Simulation summary

DFT-r2SCAN run on V2Ni2PtPd (Pmm2) finished: DOS near E_F (about ±0.4 eV) = 0.797 states/eV per atom, maximum phonon frequency at Γ (simulation cell) = 272.1 cm^-1, energy of mixing ΔE_mix (reference states: V2Pt3Pd and V2Ni3Pd, both in space group Pmm2) = -11.84 meV per atom